Simulation summary

formula; space group; system; method; remark; result
orthorhombic AsF3; Ama2, no. 40; -; BEEF-vdW; -; lowest zone-centre optic mode frequency (negative when imaginary) 35.87 1/cm
LiS; P-1; on the lattice of LiSe; LDA; -; theoretical lowest direct band-gap energy E_dir 1.755 eV
trigonal Tl2ZrF6; P-3m1, no. 164; under an applied pressure of 2.5 GPa; r2SCAN; without LO-TO splitting; highest Γ-point phonon frequency 580 1/cm
orthorhombic Sb3Ga2PAs4; Imm2, no. 44; -; optPBE-vdW; -; formation energy per atom 0.08 eV/atom
tetragonal Mg2KInS4; I-42m, no. 121; -; LDA; -; theoretical lowest direct band-gap energy E_dir 2.129 eV
cubic BaSrZnMoO6; F-43m, no. 216; -; SevenNet-0 (machine-learned potential); -; "aggregate compressional wave velocity VP 5.515 km/s; transverse wave speed cT in a polycrystalline solid 2.728 km/s; elastic Debye temperature θD 382.9 K"
MgGa2As2O7; R32; -; r2SCAN+D3(BJ)-ATM; doubtful: it includes the strain energy of another functional's geometry; formation energy per atom -1.84 eV/atom
monoclinic I4BrCl; C2, no. 5; -; rVV10; -; "crystal density 4.488 g cm⁻³; mean nearest-neighbour distance 2.749 angstrom; lattice parameter a 26.16 angstrom; cell parameter along the b axis 5.021 angstrom; lattice parameter c 7.049 angstrom; angle β between the conventional lattice vectors a and c 95.35 °"
rhombohedral Zr2NiGa3; R-3m, no. 166; -; SevenNet-0 (machine-learned potential); -; average volume per atom 16.3 A^3/atom
double perovskite Sr2AlTaO6; Fm-3m; +1.2% uniaxial strain along [001]; r2SCAN; -; lowest zone-centre optic mode frequency (negative when imaginary) 16.21 1/cm
tetragonal Sc4RuCo; I422, no. 97; -; PET-OMat-S (machine-learned potential); without LO-TO splitting; highest Γ-point phonon frequency 225 1/cm
rhombohedral GaAl2B2N5; R3m, no. 160; -; HSE06; -; theoretical VBM–CBM gap 3.75 eV
MnCrB2; Amm2; on the lattice of WCrB2; PBEsol; without LO-TO splitting; highest Γ-point phonon frequency 689 1/cm
orthorhombic Ti5Pd; Cmmm, no. 65; +1% axial strain in the [100] direction; PBEsol; -; average volume per atom 16.0 A^3/atom
tetragonal CsCdAs; P4/nmm, no. 129; -; HSE06; -; theoretical lowest direct band-gap energy E_dir 0.938 eV
La7Zn; Fm-3m; -; LAK; doubtful: it includes the strain energy of another functional's geometry; formation energy per atom 0.05 eV/atom